Calculated properties

- underdense amorphous InGaZnO4 of density 4.75 g/cm³, Ga atom (neighbours O at 1.79, 1.83 and 1.88 Å; H at 1.57 Å; nearest metal Ga at 3.00 Å; 1.57 Å from the defect) at interstitial H (charge -1; as H on metal; nearest metals Ga at 1.6 Å, In at 2.3 Å, Zn at 2.7 Å, Ga at 3.0 Å and Ga at 3.0 Å): r2SCAN meta-GGA (remark: such values missed their lab check; a learned potential made the glass; usually not the lowest form at this charge; includes a lasting rearrangement of the glass) C_Q (e²qQ/h) of ⁷¹Ga 21.7 MHz, quadrupolar asymmetry parameter η_Q 0.81